## native copper oxide modeled as Cu2O(100) with 5.6 bridging OH nm⁻², reaction C6H6N* + H2O → aniline + OH* at a full inhibitor layer of aniline (bound by aniline + OH* → C6H6N* + H2O; 4.2 per nm²), 1.43 nm² cell
rev-vdW-DF2//r2SCAN+rVV10 results
remark: r2SCAN+rVV10 missed its lab check on layers' densities and losses; a higher saddle may lie on the way; an unconfirmed saddle; the top comes before the co-reactant splits
activation barrier (from the adsorbed state): 1.27 eV
transition-state energy (relative to the separated reactants): 0.88 eV

## reaction in water in which HF, acting with H3PO4, cleaves the Si–O bond of a Si(OSiH3)(OH)2-OSiH3 cluster used to model SiO2, 3 further explicit waters, etchant at 1 mol/L, its parts already together, associative path
PBE0-D3(BJ)/SMD//B3LYP-D4 results
remark: this method missed its lab check; in ωB97M-V/SMD it lies below a neighboring minimum, so is no barrier from that side
Gibbs energy of the second transition state relative to the separated reactants (H transfer, 25 °C): 40.4 kJ/mol

## As on Sn's site in free-standing monolayer 1T-SnS2
r2SCAN+rVV10 results
remark: the carrier is lower when delocalised; such values missed their lab check
transition level above valence band (+2/+1): -1.04 eV
transition level below conduction band (+2/+1): 3.00 eV
transition level relative to the vacuum level (+2/+1): -8.16 eV

## hexacoordinate site on the (01-12) face of GaF3, reaction Ga* + 3 F* + CH4(g) → Ga vacancy + GaF2(CH3)(g) + HF(g) at a top Ga atom (originally bonded to 6 F), 2.01 nm² cell
RPBE//r2SCAN+rVV10 results
remark: r2SCAN+rVV10 missed its lab check on which materials etch
overall reaction energy per atom removed: 2.55 eV

## orthorhombic Pbcn HfO2, clamped to the polar phase's (101) plane at +2% biaxial strain, in its own lowest orientation
HSE06 on r2SCAN+rVV10 geometries results
remark: not checked against measurements
energy relative to the polar Pca21 film: 3.0 meV per formula unit

## CH3C(O)CCCH2 adsorbate on Ru/Si-terminated RuSi(110) in the CsCl structure
r2SCAN+rVV10//rev-vdW-DF2 results
remark: the same calculation in rev-vdW-DF2 missed its lab check
formation energy (against CH4(g), H2O(g) and H2(g)): 6.14 eV

## (101) surface of α-cristobalite SiO2 with a single-silanol density of 4.9 nm⁻², etch step (*O)3GeF + H2O(g) → (*O)2GeF(OH) + *OH (H2O breaking the Ge-O back bond; Ge in place of the reacting Si atom), 1.63 nm² cell
transition-state theory on HSE06-D3(BJ)//r2SCAN+rVV10 with a ωB97M-V cluster correction results
remark: r2SCAN+rVV10 missed its lab check on barriers; a higher saddle may lie on the way
log10 of the rate of crossing the barrier in s⁻¹ (from the gas at 1 Torr, per free site, 25 °C): -11.7
log10 of the rate of crossing the barrier in s⁻¹ (from the gas at 1 Torr, per free site, 250 °C): -5.9
log10 of the rate of crossing the barrier in s⁻¹ (from the gas at 1 Torr, per free site, 600 °C): -2.8
log10 of the rate constant of crossing the barrier in s⁻¹ (from the adsorbed state, 25 °C): -11.4
log10 of the rate constant of crossing the barrier in s⁻¹ (from the adsorbed state, 250 °C): -1.5
log10 of the rate constant of crossing the barrier in s⁻¹ (from the adsorbed state, 600 °C): 3.8

## the gas-phase dissociative ionization e⁻ + InH(NMe2)2 → In(NMe2)2 + H⁺ + 2 e⁻
ωB97M-V//ωB97X-D3(BJ) results
remark: not checked against measurements
thermochemical threshold energy at 0 K: 16.47 eV

## 4H-silicon carbide (P6_3mc), defect pair of a C monovacancy and a Si monovacancy, 4H polytype, charge 0, spin 1, on the hexagonal site of Si and the quasi-cubic site of C, about Cs symmetry
DD-PBE0 on HSE06 geometries results
remark: the ground state is unsure
net spin on all the C atoms: 1.86 electrons
net spin on all the Si atoms: 0.14 electrons

## rutile-structured TiO2, (111) film at -3% biaxial strain, space group Cm
LDA results
remark: not checked against measurements
calculated band gap: 1.84 eV

## amorphous phase of InGaZnO4 (3 K/ps quench), O atom (bonded to 2 Ga and 1 Zn; 2.56 Å from the defect) at interstitial H (charge +1; as a hydroxyl; nearest metals Ga at 2.3 Å, Ga at 2.7 Å, In at 2.8 Å, Zn at 2.9 Å and In at 3.0 Å)
r2SCAN results
remark: not checked against measurements; a learned potential made the glass; includes a lasting rearrangement of the glass; without the cell's charged background, about 0.2 eV higher per unit of positive charge; with the core hole its sign may differ
initial-state O 1s binding-energy shift (relative to its element's mean in the defect-free film): 0.07 eV
initial-state O 1s binding-energy shift (relative to the same atom without the defect): -0.12 eV

## adsorbed layer of NH on Si-terminated NiSi2(111), 1.15 nm² cell
optB88-vdW//rev-vdW-DF2 results
remark: not checked against measurements
mean formation energy per adsorbate (0.9 per nm², against NH3(g) and H2(g)): 0.28 eV

## diamond cubic silicon, Mo at a substitutional site, charge -1, spin 1/2, about D2d symmetry, nucleus: Si with 4 Si at 2.35 to 2.36 Å, 5.94 Å from the atom with the most spin, mean of 4 alike
HSE06 results
net spin on the atom (in its Voronoi cell): 0.002 electrons
net p spin on the atom (in its PAW sphere): 0.001 electrons

## Si32P4O74 model of phosphosilicate glass with one phosphorus atom per eight silicon atoms, one CO molecule
rev-vdW-DF2 on r2SCAN+rVV10 geometries results
remark: not checked against measurements; the glass is a bond-switching model; in some cells what the saddle joins is unconfirmed, or the top is approximate, as no saddle converged
barrier to permeation (highest point of the easiest path through the glass, relative to the free gas, median over 5 cells): 0.90 eV
barrier to diffusion (highest point of the easiest path through the glass, relative to the lowest site, median over 5 cells): 1.21 eV

## Y/Ta co-substituted ZrO2 (monoclinic, P21/c) with cation fractions of 6.25% and 6.25%, respectively, stress-free, one quasi-random Zr28Y2Ta2O64 cell
r2SCAN+rVV10 results
effective coordination number of Y: 6.8
mean bond length of Y: 2.253 Å
effective coordination number of Zr: 6.7
mean bond length of Zr: 2.142 Å
effective coordination number of Ta: 6.6
mean bond length of Ta: 2.046 Å

## hcp cobalt (P6_3/mmc), Si at a substitutional site
RPBE results
remark: this method missed its lab check
lowest principal value of the elastic dipole (positive if it expands the crystal): -1.0 eV
middle principal value of the elastic dipole (positive if it expands the crystal): -1.0 eV
highest principal value of the elastic dipole (positive if it expands the crystal): -0.9 eV